Relaxed structures from a DFT study of V on Ti's site at the coherent twin boundary through the cations on (111) in TiN (Fm-3m)

They can include metastable forms and reference structures, such as a clean host or a free molecule. Learned potentials proposed many of the starting structures, and made any amorphous part.

A guest at one site (N126Ti125V, net moment 0.5 μB), relaxed in r2SCAN:
252
Lattice="8.9782 0 0 -4.4891 7.7754 0 0 0 34.3876" pbc="T T T"
Ti 1.496 6.048 1.148
Ti 1.496 0.864 1.152
Ti 4.489 0.865 1.156
Ti 7.482 0.865 1.156
Ti -0.001 3.456 1.156
Ti 2.993 3.456 1.156
Ti 5.985 3.456 1.154
Ti -1.497 6.047 1.156
Ti 4.49 6.047 1.156
N 0 1.728 2.372
N 2.993 1.728 2.372
N 5.985 1.727 2.372
N -1.496 4.32 2.372
N 1.496 4.32 2.371
N 4.488 4.32 2.372
N -2.993 6.912 2.372
N 0 6.911 2.371
N 2.993 6.911 2.371
Ti 0.003 0.002 3.589
Ti 2.99 0.002 3.589
Ti 1.496 2.589 3.589
Ti 4.491 2.593 3.587
Ti 7.48 2.593 3.587
Ti 0.002 5.185 3.588
Ti 2.991 5.185 3.588
Ti 5.985 5.181 3.587
Ti 1.496 7.773 3.588
N 1.496 0.864 4.827
N 4.488 0.865 4.825
N 7.483 0.865 4.825
N 0 3.454 4.825
N 2.993 3.454 4.825
N 5.985 3.456 4.827
N -1.498 6.048 4.825
N 1.496 6.048 4.827
N 4.49 6.048 4.825
Ti 0.003 1.726 6.045
Ti 2.99 1.726 6.045
Ti 5.985 1.727 6.043
Ti -1.495 4.32 6.043
Ti 1.496 4.327 6.037
Ti 4.488 4.32 6.043
Ti -2.993 6.914 6.045
Ti 0.006 6.908 6.037
Ti 2.986 6.908 6.037
N 0.011 0.006 7.24
N 2.982 0.006 7.24
N 5.985 0.002 7.233
N -1.492 2.589 7.234
N 1.496 2.579 7.24
N 4.485 2.589 7.234
N -2.993 5.189 7.234
N -0.002 5.183 7.233
N 2.995 5.183 7.233
V 1.496 0.864 8.525
Ti 4.475 0.862 8.525
Ti 7.496 0.862 8.525
Ti 0.008 3.445 8.525
Ti 2.984 3.445 8.525
Ti 5.985 3.456 8.525
Ti 1.496 6.048 8.525
Ti -1.502 6.06 8.525
Ti 4.495 6.06 8.525
N 0.011 0.006 9.81
N 2.982 0.006 9.81
N 5.985 0.002 9.818
N -1.492 2.589 9.817
N 1.496 2.579 9.81
N 4.485 2.589 9.817
N -2.993 5.189 9.817
N -0.002 5.183 9.818
N 2.995 5.183 9.818
Ti 0.003 1.726 11.006
Ti 2.99 1.726 11.006
Ti 5.985 1.727 11.008
Ti -1.495 4.32 11.008
Ti 1.496 4.327 11.014
Ti 4.488 4.32 11.008
Ti -2.993 6.914 11.006
Ti 0.006 6.908 11.014
Ti 2.986 6.908 11.014
N 1.496 0.864 12.224
N 4.488 0.865 12.226
N 7.483 0.865 12.226
N 0 3.454 12.226
N 2.993 3.454 12.226
N 5.985 3.456 12.224
N -1.498 6.048 12.226
N 1.496 6.048 12.224
N 4.49 6.048 12.226
Ti 0.003 0.001 13.462
Ti 2.99 0.001 13.462
Ti 1.496 2.589 13.462
Ti 4.491 2.593 13.464
Ti 7.48 2.593 13.464
Ti 0.002 5.185 13.462
Ti 2.991 5.185 13.462
Ti 5.985 5.181 13.464
Ti 1.496 7.773 13.462
N 0 1.728 14.679
N 2.993 1.728 14.679
N 5.985 1.727 14.679
N -1.496 4.32 14.679
N 1.496 4.32 14.68
N 4.488 4.32 14.679
N -2.993 6.912 14.679
N 0 6.911 14.68
N 2.993 6.911 14.68
Ti 1.496 0.864 15.899
Ti 4.489 0.865 15.895
Ti 7.482 0.865 15.895
Ti -0.001 3.456 15.895
Ti 2.993 3.456 15.895
Ti 5.985 3.456 15.897
Ti -1.497 6.047 15.895
Ti 1.496 6.048 15.903
Ti 4.49 6.047 15.895
N 0 0 17.12
N 2.993 0 17.12
N 5.985 0 17.121
N -1.496 2.592 17.12
N 1.496 2.592 17.12
N 4.489 2.592 17.12
N -2.993 5.184 17.12
N 0 5.183 17.121
N 2.993 5.183 17.121
Ti 0 1.728 18.345
Ti 2.993 1.728 18.345
Ti 5.985 1.727 18.344
Ti -1.495 4.32 18.344
Ti 1.496 4.319 18.345
Ti 4.488 4.32 18.344
Ti -2.993 6.911 18.345
Ti 0 6.912 18.345
Ti 2.993 6.912 18.345
N 1.496 0.864 19.563
N 4.489 0.864 19.563
N 7.482 0.864 19.563
N 0 3.456 19.563
N 2.993 3.456 19.563
N 5.985 3.456 19.562
N -1.497 6.048 19.563
N 1.496 6.048 19.562
N 4.489 6.048 19.563
Ti 0 0 20.777
Ti 2.993 0 20.777
Ti 5.985 0 20.778
Ti -1.496 2.592 20.777
Ti 1.496 2.592 20.777
Ti 4.489 2.592 20.777
Ti -2.993 5.184 20.777
Ti 0 5.183 20.778
Ti 2.993 5.183 20.778
N 0 1.728 22.015
N 2.993 1.728 22.015
N 5.985 1.728 22.015
N -1.496 4.32 22.015
N 1.496 4.319 22.015
N 4.489 4.32 22.015
N -2.993 6.911 22.015
N 0 6.912 22.015
N 2.993 6.912 22.015
Ti 1.496 0.864 23.235
Ti 4.489 0.864 23.236
Ti 7.482 0.864 23.236
Ti 0 3.456 23.236
Ti 2.993 3.456 23.236
Ti 5.985 3.456 23.235
Ti -1.496 6.047 23.236
Ti 1.496 6.048 23.235
Ti 4.489 6.047 23.236
N 0 0 24.425
N 2.993 0 24.425
N 5.985 0 24.425
N -1.496 2.592 24.425
N 1.496 2.592 24.425
N 4.489 2.592 24.425
N -2.993 5.184 24.425
N 0 5.184 24.425
N 2.993 5.184 24.425
Ti 0 1.728 25.719
Ti 2.993 1.728 25.719
Ti 5.985 1.728 25.719
Ti -1.497 4.32 25.719
Ti 1.496 4.32 25.719
Ti 4.489 4.32 25.719
Ti -2.993 6.912 25.719
Ti 0 6.911 25.719
Ti 2.993 6.911 25.719
N 0 0 27.014
N 2.993 0 27.014
N 5.985 0 27.014
N -1.496 2.592 27.014
N 1.496 2.592 27.014
N 4.489 2.592 27.014
N -2.993 5.184 27.014
N 0 5.184 27.014
N 2.993 5.184 27.014
Ti 1.496 0.864 28.203
Ti 4.489 0.864 28.203
Ti 7.482 0.864 28.203
Ti 0 3.456 28.203
Ti 2.993 3.456 28.203
Ti 5.985 3.456 28.204
Ti -1.496 6.047 28.203
Ti 1.496 6.048 28.204
Ti 4.489 6.047 28.203
N 0 1.728 29.423
N 2.993 1.728 29.423
N 5.985 1.728 29.423
N -1.496 4.32 29.423
N 1.496 4.319 29.423
N 4.489 4.32 29.423
N -2.993 6.911 29.423
N 0 6.912 29.423
N 2.993 6.912 29.423
Ti 0 0 30.661
Ti 2.993 0 30.661
Ti 5.985 0 30.661
Ti -1.496 2.592 30.661
Ti 1.496 2.592 30.661
Ti 4.489 2.592 30.661
Ti -2.993 5.184 30.661
Ti 0 5.183 30.661
Ti 2.993 5.183 30.661
N 1.496 0.864 31.876
N 4.489 0.864 31.876
N 7.482 0.864 31.876
N 0 3.456 31.876
N 2.993 3.456 31.876
N 5.985 3.456 31.877
N -1.497 6.048 31.876
N 1.496 6.048 31.876
N 4.489 6.048 31.876
Ti 0 1.728 33.093
Ti 2.993 1.728 33.093
Ti 5.985 1.727 33.094
Ti -1.495 4.32 33.094
Ti 1.496 4.319 33.093
Ti 4.488 4.32 33.094
Ti -2.993 6.911 33.093
Ti 0 6.912 33.093
Ti 2.993 6.912 33.093
N 0 0 34.318
N 2.993 0 34.318
N 5.985 0 34.318
N -1.496 2.592 34.318
N 1.496 2.592 34.318
N 4.489 2.592 34.318
N -2.993 5.184 34.318
N 0 5.183 34.318
N 2.993 5.183 34.318

A guest at one site (N126Ti125V, net moment 1.3 μB), relaxed in r2SCAN:
252
Lattice="8.9782 0 0 -4.4891 7.7754 0 0 0 34.3876" pbc="T T T"
V 1.496 0.864 1.142
Ti 1.496 6.048 1.147
Ti 4.476 0.864 1.156
Ti 7.495 0.864 1.156
Ti 0.007 3.444 1.156
Ti 2.986 3.444 1.156
Ti 5.985 3.456 1.151
Ti -1.503 6.059 1.156
Ti 4.496 6.059 1.156
N -0.002 1.729 2.372
N 2.995 1.729 2.372
N 5.985 1.725 2.365
N -1.494 4.321 2.365
N 1.496 4.319 2.368
N 4.487 4.321 2.365
N -2.993 6.909 2.372
N -0.001 6.912 2.368
N 2.993 6.912 2.368
Ti 0.007 0.004 3.574
Ti 2.985 0.004 3.574
Ti 1.496 2.583 3.574
Ti 4.507 2.602 3.595
Ti 7.464 2.602 3.595
Ti 0.002 5.185 3.58
Ti 2.99 5.185 3.58
Ti 5.985 5.163 3.595
Ti 1.496 7.773 3.58
N 1.496 0.864 4.82
N 4.485 0.862 4.818
N 7.485 0.862 4.818
N 0.004 3.454 4.818
N 2.989 3.454 4.818
N 5.985 3.456 4.826
N 1.496 6.048 4.822
N -1.496 6.052 4.818
N 4.489 6.052 4.818
Ti 0.003 1.726 6.041
Ti 2.99 1.726 6.041
Ti 5.985 1.735 6.035
Ti -1.503 4.316 6.035
Ti 1.496 4.323 6.044
Ti 4.495 4.316 6.035
Ti -2.993 6.915 6.041
Ti 0.003 6.91 6.044
Ti 2.99 6.91 6.044
N 0 0 7.23
N 2.993 0 7.23
N 5.985 0.002 7.229
N -1.495 2.591 7.23
N 1.496 2.592 7.23
N 4.488 2.591 7.23
N -2.993 5.185 7.23
N -0.001 5.183 7.229
N 2.994 5.183 7.229
Ti 1.496 0.864 8.524
Ti 4.489 0.864 8.524
Ti 7.482 0.864 8.524
Ti 0 3.456 8.524
Ti 2.993 3.456 8.524
Ti 5.985 3.456 8.53
Ti -1.496 6.047 8.524
Ti 1.496 6.048 8.527
Ti 4.489 6.047 8.524
N -0.001 0 9.819
N 2.993 0 9.819
N 5.985 0 9.819
N -1.496 2.591 9.819
N 1.496 2.593 9.819
N 4.488 2.591 9.819
N -2.993 5.184 9.819
N 0 5.184 9.819
N 2.992 5.184 9.819
Ti -0.001 1.728 11.006
Ti 2.993 1.728 11.006
Ti 5.985 1.728 11.006
Ti -1.496 4.32 11.006
Ti 1.496 4.32 11.008
Ti 4.489 4.32 11.006
Ti -2.993 6.911 11.006
Ti 0 6.911 11.008
Ti 2.993 6.911 11.008
N 1.496 0.864 12.227
N 4.489 0.864 12.228
N 7.482 0.864 12.228
N 0 3.456 12.228
N 2.993 3.456 12.228
N 5.985 3.456 12.227
N -1.497 6.047 12.228
N 1.496 6.048 12.228
N 4.489 6.047 12.228
Ti 0 0 13.466
Ti 2.992 0 13.466
Ti 5.985 0 13.467
Ti -1.496 2.592 13.467
Ti 1.496 2.591 13.466
Ti 4.489 2.592 13.467
Ti -2.993 5.184 13.467
Ti 0 5.184 13.467
Ti 2.992 5.184 13.467
N 0 1.728 14.681
N 2.993 1.728 14.681
N 5.985 1.728 14.681
N -1.496 4.32 14.681
N 1.496 4.32 14.681
N 4.489 4.32 14.681
N -2.993 6.912 14.681
N 0 6.912 14.681
N 2.993 6.912 14.681
Ti 1.496 0.864 15.896
Ti 4.489 0.864 15.897
Ti 7.482 0.864 15.897
Ti 0 3.456 15.897
Ti 2.993 3.456 15.897
Ti 5.985 3.456 15.897
Ti -1.496 6.047 15.897
Ti 1.496 6.048 15.897
Ti 4.489 6.047 15.897
N 0 0 17.122
N 2.993 0 17.122
N 5.985 0 17.122
N -1.496 2.592 17.122
N 1.496 2.592 17.122
N 4.489 2.592 17.122
N -2.993 5.184 17.122
N 0 5.184 17.122
N 2.993 5.184 17.122
Ti 0 1.728 18.347
Ti 2.993 1.728 18.347
Ti 5.985 1.728 18.347
Ti -1.496 4.32 18.347
Ti 1.496 4.32 18.347
Ti 4.489 4.32 18.347
Ti -2.993 6.911 18.347
Ti 0 6.911 18.347
Ti 2.993 6.911 18.347
N 1.496 0.864 19.564
N 4.489 0.864 19.564
N 7.482 0.864 19.564
N 0 3.456 19.564
N 2.993 3.456 19.564
N 5.985 3.456 19.564
N -1.496 6.048 19.564
N 1.496 6.048 19.564
N 4.489 6.048 19.564
Ti 0 0 20.778
Ti 2.993 0 20.778
Ti 5.985 0 20.778
Ti -1.496 2.592 20.778
Ti 1.496 2.592 20.778
Ti 4.489 2.592 20.778
Ti -2.993 5.184 20.778
Ti 0 5.184 20.778
Ti 2.993 5.184 20.778
N 0 1.728 22.017
N 2.993 1.728 22.017
N 5.985 1.728 22.017
N -1.496 4.32 22.017
N 1.496 4.32 22.017
N 4.489 4.32 22.017
N -2.993 6.912 22.017
N 0 6.911 22.017
N 2.993 6.911 22.017
Ti 1.496 0.864 23.237
Ti 4.489 0.864 23.237
Ti 7.482 0.864 23.237
Ti 0 3.456 23.237
Ti 2.993 3.456 23.237
Ti 5.985 3.456 23.237
Ti -1.496 6.047 23.237
Ti 1.496 6.048 23.236
Ti 4.489 6.047 23.237
N 0 0 24.426
N 2.993 0 24.426
N 5.985 0 24.426
N -1.496 2.592 24.426
N 1.496 2.592 24.426
N 4.489 2.592 24.426
N -2.993 5.184 24.426
N 0 5.184 24.426
N 2.992 5.184 24.426
Ti 0 1.728 25.721
Ti 2.993 1.728 25.721
Ti 5.985 1.728 25.721
Ti -1.496 4.32 25.721
Ti 1.496 4.32 25.72
Ti 4.489 4.32 25.721
Ti -2.993 6.912 25.721
Ti 0 6.911 25.72
Ti 2.993 6.911 25.72
N 0 0 27.016
N 2.993 0 27.016
N 5.985 0 27.015
N -1.497 2.592 27.014
N 1.496 2.592 27.016
N 4.489 2.592 27.014
N -2.993 5.183 27.014
N 0 5.183 27.015
N 2.993 5.183 27.015
Ti 1.496 0.864 28.206
Ti 4.488 0.866 28.204
Ti 7.483 0.866 28.204
Ti -0.001 3.454 28.204
Ti 2.994 3.454 28.204
Ti 5.985 3.456 28.206
Ti -1.498 6.047 28.204
Ti 1.496 6.048 28.198
Ti 4.491 6.047 28.204
N 0 1.728 29.424
N 2.993 1.728 29.424
N 5.985 1.726 29.424
N -1.495 4.32 29.424
N 1.496 4.32 29.423
N 4.488 4.32 29.424
N -2.993 6.911 29.424
N 0 6.911 29.423
N 2.993 6.911 29.423
Ti 0.002 0.001 30.663
Ti 2.99 0.001 30.663
Ti 5.985 0.001 30.663
Ti -1.498 2.592 30.661
Ti 1.496 2.589 30.663
Ti 4.49 2.592 30.661
Ti -2.993 5.182 30.661
Ti -0.001 5.183 30.663
Ti 2.993 5.183 30.663
N 1.496 0.864 31.879
N 4.487 0.865 31.878
N 7.484 0.865 31.878
N 0.001 3.453 31.878
N 2.992 3.453 31.878
N 5.985 3.456 31.877
N -1.498 6.049 31.878
N 1.496 6.048 31.873
N 4.491 6.049 31.878
Ti 0.004 1.726 33.101
Ti 2.989 1.726 33.101
Ti 5.985 1.727 33.094
Ti -1.496 4.32 33.094
Ti 1.496 4.331 33.081
Ti 4.488 4.32 33.094
Ti -2.993 6.916 33.101
Ti 0.009 6.906 33.081
Ti 2.983 6.906 33.081
N 5.985 0.002 34.319
N -1.495 2.591 34.318
N 1.496 2.597 34.312
N 4.488 2.591 34.318
N -2.993 5.185 34.318
N -0.002 5.183 34.319
N 2.995 5.183 34.319
N -1.491 7.773 34.312
N 4.484 7.773 34.312
